* zinc blende AlP: r2SCAN meta-GGA density ρ 2.34 g/cm³, signed distance to the hull of all other phases (positive above) -587 meV/atom, E_coh 4.23 eV atom⁻¹; vs measured: density = 2.4 g/cm³ (cubic, 300 K), cohesive energy = 4.2 eV per atom (zincblende)
* Ba2InTaS6 (No. 14): r2SCAN meta-GGA density ρ 5.17 g/cm³, signed distance to the hull of all other phases (positive above) 82 meV/atom, E_coh 4.78 eV atom⁻¹
* Ga9Al3O17 (No. 160): r2SCAN meta-GGA density ρ 4.85 g/cm³, signed distance to the hull of all other phases (positive above) 67 meV/atom, E_coh 5.21 eV atom⁻¹
* CuAu-ordered GaAlAs2 (P-4m2): r2SCAN meta-GGA density ρ 4.48 g/cm³, signed distance to the hull of all other phases (positive above) 4 meV/atom, E_coh 3.58 eV atom⁻¹
* KBaBiWO6 (No. 11): r2SCAN meta-GGA density ρ 6.99 g/cm³, E_coh 5.34 eV atom⁻¹
* HfTaSi (No. 127): r2SCAN meta-GGA density ρ 12.53 g/cm³, signed distance to the hull of all other phases (positive above) 45 meV/atom, E_coh 7.03 eV atom⁻¹, electronic density of states at the Fermi level N(EF) 0.48 per eV per atom
* BaAg2(O2)Br2 (I4/mmm): r2SCAN+rVV10 density ρ 6.23 g/cm³, signed distance to the hull of all other phases (positive above) 131 meV/atom, E_coh 3.56 eV atom⁻¹
* BeAl2O4 (No. 227): r2SCAN meta-GGA density ρ 3.71 g/cm³, signed distance to the hull of all other phases (positive above) 54 meV/atom, E_coh 6.37 eV atom⁻¹; vs measured: BeAl2O4 (chrysoberyl, Pnma): density = 3.73 g/cm³ (alexandrite variety)
* Zr8Tc (R-3): r2SCAN meta-GGA density ρ 6.90 g/cm³, signed distance to the hull of all other phases (positive above) 16 meV/atom, E_coh 5.85 eV atom⁻¹, electronic density of states at the Fermi level N(EF) 1.18 per eV per atom
* Na3OI (Pnma): r2SCAN meta-GGA density ρ 3.05 g/cm³, E_coh 2.80 eV atom⁻¹
* MgZn2BeO4 (No. 121): r2SCAN meta-GGA density ρ 4.58 g/cm³, signed distance to the hull of all other phases (positive above) 76 meV/atom, E_coh 4.71 eV atom⁻¹
* Ca2AgAuO4 (No. 64): r2SCAN meta-GGA density ρ 6.80 g/cm³, E_coh 4.49 eV atom⁻¹
* LaTiRuO6 (No. 182): r2SCAN+U density ρ 5.34 g/cm³, signed distance to the hull of all other phases (positive above) -16 meV/atom
* CaMg2 (No. 227): DFT (PBEsol) density ρ 1.78 g/cm³, electronic density of states at the Fermi level N(EF) 0.69 per eV per atom
* GaSO3Cl2F (No. 2): r2SCAN+rVV10 density ρ 2.57 g/cm³, signed distance to the hull of all other phases (positive above) 47 meV/atom, E_coh 3.77 eV atom⁻¹
* Sr3SnO4 (No. 217): r2SCAN meta-GGA density ρ 5.36 g/cm³, signed distance to the hull of all other phases (positive above) 55 meV/atom, E_coh 5.07 eV atom⁻¹